First-principles data

At the RPBE level, Ni_3/θ-TaN(0001)-Ta (clean surface, Ta-terminated) (lowest-energy isomer identified, without surface reaction) (remark: the same calculation in r2SCAN+rVV10 missed its lab check) shows an island binding energy per atom with respect to well-separated adatoms (> 0 if bound) of -0.01 eV, a binding energy of one atom to the rest of the adsorbed cluster, relative to an isolated adatom (positive if bound) of 0.00 eV, an E/atom above the bulk metal of -0.41 eV and an E<sub>b</sub> = (E<sub>slab</sub> + n E<sub>atom</sub> − E<sub>cluster</sub>/slab)/n of 4.55 eV. According to r2SCAN+rVV10, a 3-atom W nanocluster on OH- and H-functionalized Si(100)-(2×1) (one of each per dimer, all OH along one edge of the row) (most stable isomer identified, with any surface reaction) (remark: this method missed its lab check; an atom lies within the surface; includes the cost of raising sunken adatoms to the surface; it reacts with the surface, and a lower structure may well be missing) has an island binding energy per atom with respect to well-separated adatoms (> 0 if bound) of 1.18 eV.